Computed values

formula	symmetry	case	method	remark	result
monoclinic HfO₂	#14	N at the O position next to N at the O position, charge +3, at a 3-fold site of O, C1 symmetry, local vibrational mode: the only one, mainly a stretch of N-N	r²SCAN	its lab check passed, but had no case like this	ν_harm 1879 cm-1; vibrational frequency in the harmonic approximation with both defect N atoms labeled as ¹⁵N rather than ¹⁴N 1816 cm-1
β-Si3N4(0001) with 6.0 NH2 and 6.0 NH per nm²	-	band of the Si-N stretch of NH2 bonded to Si (mixed with the motion of the slab's own bonds; 3 modes per cell) at the reacting site before the step N-H* + Hf(NEtMe)4 → N-Hf(NEtMe)3* + HNEtMe, 1.5 nm² cell	GGA-PBEsol	such values missed their lab check in r2SCAN+rVV10	harmonic vibrational frequency (intensity-weighted average) 823 cm-1
GaN	-	O interstitial, charge 0, Cs symmetry, local vibrational mode: the 2nd highest of 3, in a phonon gap	PBEsol at r2SCAN's lattice	its lab check passed, but had no case like this	ν_harm 430 cm-1
(101)-oriented alpha-cristobalite SiO₂ with 4.9 Q3 Si-OH surface sites per nm²	-	band of the twist of CH2 bonded to two C (mixed with the wag of CH2 bonded to C and Si; one mode per cell) at the reacting site after the step O-H* + Si(nPr)(OMe)3 → O-Si(nPr)(OMe)2* + MeOH, 1.6 nm² cell	rev-vdW-DF2	such values missed their lab check in r2SCAN+rVV10; the product may have lower forms	ν̃_harm 1281 cm-1